With r2SCAN on r2SCAN+rVV10 geometries, we obtain for a surface O atom (bonded to Zr, and to S of the adsorbate; accepting an H bond from Cl; 0.4 Å above the adsorbate-free surface's top heavy atom) beside reacted SOCl2 (split into OS (on O and Zr), HCl (with H from the slab, on Zr) and Cl (on Zr)) on hydroxylated m-ZrO2(-111) at a bridging OH coverage of 4.5 nm⁻² (coverage 0.75 per nm²) (remark: other products may be lower) a ground-state Bader charge of O of -1.33 e and an O Bader charge (core-hole state, incl. hole charge) of -0.79 e.
With r2SCAN on r2SCAN+rVV10 geometries, we obtain for an O atom (in C4H12NO3Si; bonded to 2 O; accepting an H bond from O) of the adsorbed product of the step O-SiH2(NEt2)* + O3 → O-SiH2(NEtCHMe-OOOH)* (earlier: SiH2(NEt2)2 binds at O-H and loses NEt2 as HNEt2) on α-cristobalite SiO2(101) with 4.9 single silanols per nm² (coverage 0.61 per nm²) (remark: the product may have lower forms; less sure, as electrons probably drifted into a level that the hole pulls down) an O Bader charge (core-hole state, incl. hole charge) of -0.02 e and an adsorbate Bader electron gain in the core-hole state (overstates charge transfer) of 0.08.
With r2SCAN, we obtain for N on O's site next to Si on La's site in hexagonal La2O3 [P-3m1] (charge -2, on the O site with 6 La at 2.73 Å) a 2-atom average of the O net atomic charge (Bader) at 1.9 Å from the defect center of -1.54 e, a QTAIM charge of a single La atom 3.0 Å away from the defect centre of 2.04 e, a 3-atom average of the La net atomic charge (Bader) at 3.1 Å from the defect center of 2.04 e, a QTAIM charge of a single O atom 3.5 Å away from the defect centre of -1.41 e, a QTAIM charge of a single O atom 3.6 Å away from the defect centre of -1.40 e and a 2-atom average of the O net atomic charge (Bader) at 3.8 Å from the defect center of -1.35 e.
With r2SCAN, we obtain for Lu_Hf-Li_i in baddeleyite-type hafnium dioxide (charge 0) a QTAIM charge of a single O atom 5.6 Å away from the defect centre of -1.35 e.
With r2SCAN on r2SCAN+rVV10 geometries, we obtain for a surface O atom (bonded to 2 Ga, and to Al of the adsorbate; level with the adsorbate-free surface's top heavy atom) beside reacted AlCl3 (split into AlCl2 (on Ga and O) and Cl (on Ga)) on bare (010)-oriented β-Ga2O3 surface (coverage 0.73 per nm²) (remark: the surface is metastable, as it has a lower form; other products may be lower) a ground-state Bader charge of O of -1.44 e and an O Bader charge (core-hole state, incl. hole charge) of -0.85 e.
With r2SCAN on r2SCAN+rVV10 geometries, we obtain for a surface O atom (bonded to 2 Al, and to Sb of the adsorbate; accepting an H bond from O; level with the adsorbate-free surface's top heavy atom) beside the adsorbed product of the step O-H* + SbCl3 → O-SbCl2* + HCl on hydroxylated α-Al2O3(0001) termination with 15.3 μ-OH/nm² (coverage 0.73 per nm²) (remark: the product may have lower forms) a ground-state Bader charge of O of -1.44 e.
With r2SCAN on r2SCAN+rVV10 geometries, we obtain for a surface O atom (bonded to 2 Ti; 1.5 Å below the adsorbate-free surface's top heavy atom) beside intact adsorbed TiCl4 on OH-terminated anatase TiO2(001) (4.7 terminal OH nm⁻²) (coverage 0.78 per nm²) (remark: the real surface's full reconstruction is left out; a bond of the surface opens) a ground-state Bader charge of O of -1.06 e and an O Bader charge (core-hole state, incl. hole charge) of -0.70 e.
With r2SCAN on r2SCAN+rVV10 geometries, we obtain for an O atom (in C6MoO6; bonded to C, and to 3 Ta of the surface; one of 2 alike) of reacted Mo(CO)6 (split into C5MoO5 (on Ta) and CO (on Ta)) on bare θ-TaN(0001), ending in Ta (coverage 1.12 per nm²) (remark: the surface is metastable, as it has a lower form; other products may be lower) a ground-state Bader charge of O of -1.15 e, an O Bader charge (core-hole state, incl. hole charge) of -0.75 e, an adsorbate Bader electron gain in the core-hole state (overstates charge transfer) of 0.75 and an initial-state O 1s CLS range over like atoms (max − min) of 0.09 eV.
With r2SCAN, we obtain for Ti_Hf-Y_Hf in hafnium zirconate (HfZrO4) [#7] (polar orthorhombic phase, Hf and Zr in alternate (001) planes, charge -1) a 2-atom average of the O net atomic charge (Bader) at 3.0 Å from the defect center of -1.35 e, a QTAIM charge of a single O atom 3.2 Å away from the defect centre of -1.28 e, a QTAIM charge of a single Zr atom 3.4 Å away from the defect centre of 2.66 e, a QTAIM charge of a single O atom 3.7 Å away from the defect centre of -1.31 e, a QTAIM charge of a single O atom 3.8 Å away from the defect centre of -1.34 e and a 2-atom average of the O net atomic charge (Bader) at 3.9 Å from the defect center of -1.33 e.
Calculations on a surface O atom (bonded to Ga, and to Zr of the adsorbate; 0.3 Å below the adsorbate-free surface's top heavy atom) beside the adsorbed product of the step O-H* + O-Zr(C5H5)(NMe2)2* → (O)2Zr(C5H5)(NMe2)* + HNMe2 (earlier: ZrCp(NMe2)3 binds at O-H and loses NMe2 as HNMe2) on am-InGaZnO4 with a surface OH concentration of 6.9 per nm² (coverage 0.86 per nm²) with r2SCAN on r2SCAN+rVV10 geometries (remark: one small patch, and a learned potential made the glass; the surface is metastable, as it has a lower form; the product may have lower forms) yield a ground-state Bader charge of O of -1.20 e and an O Bader charge (core-hole state, incl. hole charge) of -0.75 e.
With r2SCAN on r2SCAN+rVV10 geometries, we obtain for a surface O atom (bonded to Al, and to Hf of the adsorbate; level with the adsorbate-free surface's top heavy atom) beside reacted Hf(NMe2)4 (split into C6H18HfN3 (on O) and C2H7N (with H from the slab, with no bond to the surface)) on OH/H-terminated AlN(10-10) (one OH on each top-layer Al, one H on each top-layer N) (coverage 1.08 per nm²) (remark: the surface is metastable, as it has a lower form; other products may be lower) a ground-state Bader charge of O of -1.48 e and an O Bader charge (core-hole state, incl. hole charge) of -0.85 e.
Calculations on Mg_In-Mo_In in bixbyite indium sesquioxide (charge +2, on the In site with 6 O at 2.18 Å and the In site with 6 O at 2.13 to 2.23 Å, atom: O with 1 Mo at 1.82 Å and 2 In at 2.33 to 2.43 Å, 1.8 Å from the defect) with r2SCAN yield a ground-state Bader charge of O of -1.10 e and an O Bader charge variation ΔQ with respect to the perfect lattice of 0.19 e.